DFT results

the gas-phase dissociative ionization e⁻ + GeMe3(StBu) → GeMe3 + StBu⁺ (rearranged) + 2 e⁻ | B2GP-PLYP-D3(BJ)//ωB97X-D3(BJ) (remark: not checked against measurements) | thermochemical threshold energy at 0 K 9.77 eV
dissociation of adsorbed CH₂CHCH into adsorbed CHCHCH and H on Cu(111) | rev-vdW-DF2 | C-H distance in the transition state (breaking bond) 1.83 Å | magnitude of the transition state's imaginary frequency (rigid slab) 973 cm-1 | net Bader charge on the adsorbate in the transition state -0.78 e | zero-point correction to the forward barrier -0.16 eV
β-Si3N4(0001) with 6.0 OH and 6.0 NH per nm², etch step (*N)SiF3 + HF(g) → *NH + SiF4(g) (HF breaking the last Si-N back bond; once the site has reacted with 2 HF), 1.50 nm² cell | r2SCAN+rVV10 (remark: one edge is a state of the slab's back; the reference surface relaxed to a lower form; the surface is metastable, as it has a lower form) | highest occupied level of the slab (before the step, relative to vacuum) -6.73 eV | lowest unoccupied level of the slab (before the step, relative to vacuum) -2.12 eV | highest occupied level of the slab (after the step, with any gaseous product gone, relative to vacuum) -6.42 eV | lowest unoccupied level of the slab (after the step, with any gaseous product gone, relative to vacuum) -1.78 eV
perovskite-type SrHfO₃, (001) epilayer, 0% equibiaxial strain, Pnma | LDA (remark: not checked against measurements) | strain energy relative to the stress-free cell 0.1 meV per formula unit | mean in-plane stress (positive if tensile) 0.1 GPa